rhombohedral Cr4NbC2N [R-3m, no. 166] | r2SCAN meta-GGA | energy gain of the FM state over the most stable alternative spin configuration: -233 meV per magnetic atom
trigonal yttrium titanium ruthenium oxide (YTiRuO6) [P-31c, no. 163] | r2SCAN meta-GGA | energy gain of the FM state over the most stable alternative spin configuration: -15 meV per magnetic atom
monoclinic NH4CrCl3 [Cc, no. 9] | r²SCAN+rVV10 | energy gain of the FM state over the most stable alternative spin configuration: -24 meV per magnetic atom
orthorhombic iron molybdenum fluoride (FeMoF6) [Imma, no. 74] | r²SCAN+U (remark: the magnetic order is undecided) | energy gain of the FM state over the most stable alternative spin configuration: -56 meV per magnetic atom
triclinic Cr2Si5O12 [P1, no. 1] | r²SCAN+U | energy gain of the FM state over the most stable alternative spin configuration: -244 meV per magnetic atom
hexagonal copper iron scandium oxide (CuFeSc2O5) [P-6m2, no. 187] | r²SCAN+U | energy gain of the FM state over the most stable alternative spin configuration: -234.7 meV per magnetic atom
orthorhombic titanium tungsten oxide (Ti2WO6) [Pnnm, no. 58] | r²SCAN+U | energy gain of the FM state over the most stable alternative spin configuration: -140.3 meV per magnetic atom